| crystal | space group | system | functional | result | lab value |
|---|---|---|---|---|---|
| CsMg4SbP2 | P4/mmm | - | DFT-HSE06 | calculated smallest direct gap 1.699 eV; G_Hill 14.67 GPa; VRH-averaged elastic modulus E 37.35 GPa; single-crystal elastic constant C11 78.41 GPa; single-crystal elastic constant C12 11.76 GPa; single-crystal elastic constant C13 9.77 GPa | - |
| Hg3Zn2S5 | R3m | +1% biaxial strain in the (11-20) plane | DFT-r2SCAN | average volume per atom 23.6 A^3/atom | - |
| Hf3Nb2Pt | Cmmm | - | SG4 | D(E) averaged from about 0.2 eV below to about 0.2 eV above EF 1.126 states/eV per atom | - |
| Ni3Zn2Sn | P-3m1 | - | PET-OMat-S (machine-learned potential) | G_Hill 27.05 GPa; VRH-averaged elastic modulus E 76.08 GPa; single-crystal elastic constant C11 211.9 GPa; single-crystal elastic constant C12 106.9 GPa; single-crystal elastic constant C13 90.98 GPa; single-crystal elastic constant C33 218.4 GPa | - |
| VSe | Cmcm | +3% uniaxial strain along [010], other dimensions held | DFT-HSE06 | magnetization M 0.00 μ_B/atom | - |
| W3C | Pnma | on the lattice of Cr3C | DFT-PBEsol | Debye temperature from elastic wave velocities 590.0 K | - |
| CdSn3S3Se | R3m | - | DFT-r2SCAN | calculated band-gap energy 0.25 eV | - |
| YC2 | C2/m | - | DFT-PBEsol | unit-cell parameter a 5.101 Å; b-axis length 5.028 Å; unit-cell edge length c 6.109 Å; ρ 4.864 g cm⁻³; mean distance to the closest neighbouring atom 1.683 Å; lattice parameter β (conventional cell) 100.1 deg | YC2 (CaC2 type, I4/mmm): density = 4.528 g/cm³ |